Ga15RhSn8O40 (P1) by r2SCANh → energy of formation -1.89 eV/atom
Ag4CuCd7In4Se15At (P1) by HSEsol → density 5.89 g/cm³, energy above competing phases 26 meV/atom